DFT results

BEEF-vdW gives tetragonal W2V [I4/mmm, #139] a volume of 15.2 Å³ per atom.

r2SCAN gives tetragonal Zn2CdMgO4 [I-42m, #121] a volume of 12.8 Å³ per atom.

HSE06 predicts that orthorhombic Ti3HfCN [Amm2, #38] has a density of states within about 0.2 eV of the Fermi level of 0.383 states/eV per atom.

PBEsol gives orthorhombic Au5Pt [Cmmm, #65] (-3.6% biaxial strain parallel to (100)) a volume of 16.3 Å³ per atom.

PBEsol gives tetragonal ZnMgO2 [P4/nmm, #129] a volume of 9.5 Å³ per atom.

PBEsol predicts that tetragonal SnIrNiTi [I-4m2, #119] (constrained to the TiIrRhSn lattice) has a largest spin moment on one atom of 0.443 μB.

r2SCAN gives orthorhombic Sc2S2Te [Immm, #71] a hole mass (harmonic mean over directions) of 0.292 m_e.

B3LYP+SOC predicts that monoclinic Ge5Si3 [Cm, #8] (-2% biaxial strain parallel to (010)) has a theoretical band gap of 1.27 eV.